Calculated properties

1. ordered Zr0.75Ti0.25Se2 in Cmmm, uniaxial strain ∥ [010]: +3%: GGA-PBEsol volume per atom 25 Å³/atom
2. 4H-SnS2, uniaxial strain ∥ [11-20]: -2%: MACE-MPA-0+D3(BJ) (machine-learned potential) volume per atom 22 Å³/atom